Computed values

compound	case	theory	remark	result
V_O–H complex near the a-HfO2/a-Al2O3 interface	0.9 Å into the a-HfO2 from interface 1	r²SCAN	one site in one model; its depth differs with its charge; not checked against measurements	Eb(H) at EF = EC of a-HfO2 (vs. free H atom, Eb > 0 means bound) 3.40 eV
a Ga vacancy with added H near the interface of Al2SiO5 on GaN(0001)	3.5 Å into the GaN from interface 1, the Ga face, (0001), of GaN against Al2SiO5	r²SCAN	one site in one model; the defect moves or rebonds away from this site; includes a wider rearrangement of the stack; not checked against measurements	energy gain on capture of a free H atom (positive if bound) without change of the charge state +2 3.82 eV; hydrogen binding energy referenced to the isolated atom (Fermi energy at the center of the GaN bandgap, positive if favorable) 4.47 eV
N_O-H complex near the a-SiO2/a-InGaZnO4 interface	3.0 Å into the a-InGaZnO4 from interface 1	HSE	one site in one model; includes a wider rearrangement of the stack; an unsure charge correction; its depth differs with its charge; not checked against measurements	energy gain on capture of a free H atom (positive if bound) without change of the charge state +4 3.16 eV
a Ge dangling bond (backed by three O) with added H near the interface of GeO2 on Ge(111)	5.9 Å into the amorphous GeO2 from interface 2	HISS	one site in one model; its depth differs with its charge; a lower structure may be missing; not checked against measurements	Eb vs. free H atom (EF = EV of Ge, positive if bound) 3.29 eV; E_bind (isolated H atom reference, EF = EV + Eg/2 of Ge, > 0 if bound) 3.75 eV
O vacancy complexed with added hydrogen near the interface of a HfO2 film with its Si(001) substrate	in amorphous HfO2, 6.5 Å from interface 1, where the upper (001) face of Si meets HfO2	HISS	one site in one model; not checked against measurements	energy gain on capture of a free H atom (positive if bound) without change of the charge state +1 3.77 eV; E_bind (isolated H atom reference, EF = E_CBM(Si), > 0 if bound) 3.77 eV
O vacancy with added H near the interface of amorphous SiO2 on β-Ga2O3(-201)	1.0 Å inside β-phase Ga2O3 from interface #1	r²SCAN	one site in one model; the passivant doesn't stay bonded at the defect; an unsure charge correction; its depth differs with its charge; not checked against measurements	binding energy (positive if bound) relative to a free H atom (Fermi level at the VBM of β-Ga2O3) 4.64 eV; binding energy (positive if bound) relative to a free H atom (Fermi level at mid-gap of β-Ga2O3) 3.12 eV
B on Si's site with added H near the interface of pseudomorphic Si0.75Ge0.25 on Si(001)	0.7 Å into the Si0.75Ge0.25 from interface 1	HISS	one site in one model; not checked against measurements	energy cost of removing the bound H as a free atom with the Fermi energy at the valence band edge Ev of Si0.75Ge0.25 2.29 eV; hydrogen binding energy referenced to the isolated atom (Fermi energy at the center of the Si0.75Ge0.25 bandgap, positive if favorable) 1.71 eV; H binding energy relative to the gas-phase atom (positive when bound, electron chemical potential at the Si0.75Ge0.25 CBM) 1.12 eV
•N≡Si2Ga dangling bond with an added H, near the interface of Si3N4 on polar-face Al0.25Ga0.75N	1.3 Å into a-Si3N4 from interface 1, where Si3N4 meets the metal-polar (0001) face of Al0.25Ga0.75N	HSE	one site in one model; a lower structure may be missing; not checked against measurements	hydrogen binding energy referenced to the isolated atom (Fermi energy at the center of the Al0.25Ga0.75N bandgap, positive if favorable) 3.88 eV; H binding energy relative to the gas-phase atom (positive when bound, electron chemical potential at the Al0.25Ga0.75N CBM) 2.02 eV
boron substituting for silicon with added hydrogen close to the interface between Si4O5N2 and Si(001)	depth in Si = 3.5 Å, relative to interface 1	HSE	one site in one model; not checked against measurements	energy gain on capture of a free H atom (positive if bound) without change of the charge state -1 1.21 eV; Eb vs. free H atom (EF = EV of Si, positive if bound) 2.62 eV; E_bind (isolated H atom reference, EF = EV + Eg/2 of Si, > 0 if bound) 2.06 eV; E_bind (isolated H atom reference, EF = E_CBM(Si), > 0 if bound) 1.50 eV
a regular Si-Si bond with added H near the interface of SiO2 on relaxed Si0.5Ge0.5(001)	0.7 Å into the Si0.5Ge0.5 from interface 2	HSE	one site in one model; not checked against measurements	energy gain on capture of a free H atom (positive if bound) without change of the charge state 0 1.15 eV; energy cost of removing the bound H as a free atom with the Fermi energy at the valence band edge Ev of Si0.5Ge0.5 1.70 eV; hydrogen binding energy referenced to the isolated atom (Fermi energy at the center of the Si0.5Ge0.5 bandgap, positive if favorable) 1.24 eV
N_O-H complex near the a-HfO2/a-In3GaZn2O8 interface	6.4 Å into the a-In3GaZn2O8 from interface 1	HISS	one site in one model; includes a wider rearrangement of the stack; the passivant doesn't stay bonded at the defect; its depth differs with its charge; not checked against measurements	energy gain on capture of a free H atom (positive if bound) without change of the charge state +3 4.10 eV
an N vacancy with added H near the interface of Si3N4 on the polar faces of GaN	1.2 Å into the amorphous Si3N4 from interface 1, the Ga face, (0001), of GaN against Si3N4	r²SCAN	one site in one model; the passivant doesn't stay bonded at the defect; not checked against measurements	energy gain on capture of a free H atom (positive if bound) without change of the charge state +2 3.90 eV; energy cost of removing the bound H as a free atom with the Fermi energy at the valence band edge Ev of GaN 3.39 eV; hydrogen binding energy referenced to the isolated atom (Fermi energy at the center of the GaN bandgap, positive if favorable) 2.70 eV
C_O-H complex near the a-Al2O3/a-InGa3Zn2O8 interface	1.0 Å into the a-InGa3Zn2O8 from interface 1	HISS	one site in one model; includes a wider rearrangement of the stack; the passivant doesn't stay bonded at the defect; not checked against measurements	energy gain on capture of a free H atom (positive if bound) without change of the charge state +1 2.78 eV
C on O's site with added H near the interface of amorphous Al2O3 on amorphous In3GaZn2O8	2.3 Å into the amorphous In3GaZn2O8 from interface 1	HSE	one site in one model; includes a wider rearrangement of the stack; an unsure charge correction; the passivant doesn't stay bonded at the defect; its depth differs with its charge; not checked against measurements	binding energy of H relative to a free H atom (positive if bound), Fermi level at the VBM of amorphous In3GaZn2O8 5.12 eV; binding energy Eb referenced to an isolated H atom, positive for a bound state, for the Fermi level at the middle of the amorphous In3GaZn2O8 band gap 3.99 eV; Eb(H) at EF = EC of a-In3GaZn2O8 (vs. free H atom, Eb > 0 means bound) 2.86 eV
C on As's site with added H near the interface of Al2O3 on As-terminated In0.5Ga0.5As(001)	3.8 Å into the In0.5Ga0.5As from interface 1, the upper As-terminated (001) face of In0.5Ga0.5As against Al2O3	HISS	one site in one model; not checked against measurements	energy gain on capture of a free H atom (positive if bound) without change of the charge state -1 2.35 eV; energy cost of removing the bound H as a free atom with the Fermi energy at the valence band edge Ev of In0.5Ga0.5As 3.72 eV; hydrogen binding energy referenced to the isolated atom (Fermi energy at the center of the In0.5Ga0.5As bandgap, positive if favorable) 3.30 eV; H binding energy relative to the gas-phase atom (positive when bound, electron chemical potential at the In0.5Ga0.5As CBM) 2.88 eV
H-containing B_C complex near the SiO2/4H-SiC(11-20) interface	2.2 Å into the 4H-SiC from interface 1	HISS	one site in one model; includes a wider rearrangement of the stack; not checked against measurements	energy gain on capture of a free H atom (positive if bound) without change of the charge state +1 2.23 eV; energy gain on capture of a free H atom (positive if bound) without change of the charge state 0 3.16 eV
an O vacancy with added H near the interface of amorphous Al2O3 on amorphous SiO2	1.2 Å into the amorphous Al2O3 from interface 2	HISS	one site in one model; a lower structure may be missing; the passivant doesn't stay bonded at the defect; includes a wider rearrangement of the stack; not checked against measurements	energy gain on capture of a free H atom (positive if bound) without change of the charge state +2 1.39 eV
N on O's site with added H near the interface of amorphous Al2O3 on amorphous InGaZn4O7	2.2 Å into the amorphous InGaZn4O7 from interface 1	r²SCAN	one site in one model; not checked against measurements	energy gain on capture of a free H atom (positive if bound) without change of the charge state 0 4.06 eV; binding energy Eb referenced to an isolated H atom, positive for a bound state, for the Fermi level at the middle of the amorphous InGaZn4O7 band gap 4.06 eV; Eb(H) at EF = EC of a-InGaZn4O7 (vs. free H atom, Eb > 0 means bound) 3.76 eV
Si vacancy with added H near the interface of HfO2/SiO2 on Si0.75Ge0.25(001) strained to Si	interface 1 (upper (001) face of Si0.75Ge0.25 under SiO2), 3.1 Å into Si0.75Ge0.25	HSE	one site in one model; a nearby site is lower; a lower state of another sort isn't counted; not checked against measurements	energy gain on capture of a free H atom (positive if bound) without change of the charge state -1 3.19 eV
V_O–H complex near the a-HfO2/a-SiO2 interface	2.0 Å into the a-HfO2 from interface 1	HSE	one site in one model; the defect moves or rebonds away from this site; a lower structure may be missing; not checked against measurements	binding energy Eb referenced to an isolated H atom, positive for a bound state, for the Fermi level at the middle of the amorphous HfO2 band gap 2.21 eV
C on Ga's site with added H near the interface of Al2O3 on GaN(0001)	1.3 Å into the GaN from interface 1, the Ga face, (0001), of GaN against Al2O3	HISS	one site in one model; not checked against measurements	energy gain on capture of a free H atom (positive if bound) without change of the charge state 0 4.09 eV; energy gain on capture of a free H atom (positive if bound) without change of the charge state -1 4.22 eV
C_O-H complex near the a-Al2O3/a-InGaZnO4 interface	6.3 Å into the a-InGaZnO4 from interface 2	HSE	one site in one model; includes a wider rearrangement of the stack; an unsure charge correction; the passivant doesn't stay bonded at the defect; not checked against measurements	energy gain on capture of a free H atom (positive if bound) without change of the charge state +4 0.12 eV
a Si vacancy with added H near the interface of HfSiO4 on Si(001)	3.1 Å into the Si from interface 1, the upper (001) face of Si against HfSiO4	HISS	one site in one model; includes a wider rearrangement of the stack; the defect moves or rebonds away from this site; not checked against measurements	energy gain on capture of a free H atom (positive if bound) without change of the charge state 0 1.88 eV; energy gain on capture of a free H atom (positive if bound) without change of the charge state -1 2.53 eV; E_bind (isolated H atom reference, EF = EV + Eg/2 of Si, > 0 if bound) 1.88 eV; E_bind (isolated H atom reference, EF = E_CBM(Si), > 0 if bound) 2.24 eV
C_O-H complex near the a-HfO2/a-InGa3Zn2O8 interface	0.1 Å into the a-HfO2 from interface 1	HISS	one site in one model; includes a wider rearrangement of the stack; not checked against measurements	energy gain on capture of a free H atom (positive if bound) without change of the charge state 0 3.22 eV